1. AgAu4Bi in F-43m: r2SCAN meta-GGA plasma energy 3.59 eV, r.m.s. Fermi speed 5.90 ×10⁵ m/s, figure of merit ρ0λ 25.0 ×10⁻¹⁶ Ω m²
2. intermetallic Sr2Pt3Au4 in Fmmm, no. 69: r2SCAN meta-GGA plasma energy 3.79 eV, r.m.s. Fermi speed 6.37 ×10⁵ m/s, figure of merit ρ0λ 22.7 ×10⁻¹⁶ Ω m², lowest free-carrier plasma energy 3.57 eV, largest principal value of ωp 3.91 eV, resistivity–mean free path product along the best axis 19.7 ×10⁻¹⁶ Ω m²
3. intermetallic RhPtZn2 in Fm-3m, no. 225: r2SCAN meta-GGA plasma energy 6.02 eV, r.m.s. Fermi speed 7.97 ×10⁵ m/s, figure of merit ρ0λ 12.1 ×10⁻¹⁶ Ω m²
4. Ba2Pd3CuGe4 in P-4m2: r2SCAN meta-GGA plasma energy 4.25 eV, r.m.s. Fermi speed 5.16 ×10⁵ m/s, figure of merit ρ0λ 15.3 ×10⁻¹⁶ Ω m², lowest free-carrier plasma energy 2.66 eV, largest principal value of ωp 4.86 eV, resistivity–mean free path product along the best axis 11.7 ×10⁻¹⁶ Ω m²
5. strontium rhodium palladium hydride (Sr2RhPdH6) in I4/mmm, no. 139: r2SCAN meta-GGA plasma energy 4.21 eV, r.m.s. Fermi speed 7.84 ×10⁵ m/s, figure of merit ρ0λ 22.2 ×10⁻¹⁶ Ω m², lowest free-carrier plasma energy 3.08 eV, largest principal value of ωp 4.67 eV, resistivity–mean free path product along the best axis 17.7 ×10⁻¹⁶ Ω m²
6. yttrium copper sulfide (YCu2S3) in C2/m, no. 12: r2SCAN meta-GGA plasma energy 2.11 eV, r.m.s. Fermi speed 2.48 ×10⁵ m/s, figure of merit ρ0λ 30.1 ×10⁻¹⁶ Ω m², lowest free-carrier plasma energy 1.59 eV, largest principal value of ωp 2.43 eV, resistivity–mean free path product along the best axis 25.2 ×10⁻¹⁶ Ω m²
7. calcium scandium selenide (CaSc2Se3) in Immm, no. 71: r2SCAN meta-GGA plasma energy 4.31 eV, r.m.s. Fermi speed 5.77 ×10⁵ m/s, figure of merit ρ0λ 15.6 ×10⁻¹⁶ Ω m², lowest free-carrier plasma energy 3.81 eV, largest principal value of ωp 4.64 eV, resistivity–mean free path product along the best axis 13.3 ×10⁻¹⁶ Ω m²
8. titanium chromium aluminum carbide (TiCr3Al2C2) in P3m1, no. 156: r2SCAN meta-GGA plasma energy 2.31 eV, r.m.s. Fermi speed 2.54 ×10⁵ m/s, figure of merit ρ0λ 25.3 ×10⁻¹⁶ Ω m², lowest free-carrier plasma energy 0.64 eV, largest principal value of ωp 2.79 eV, resistivity–mean free path product along the best axis 17.5 ×10⁻¹⁶ Ω m²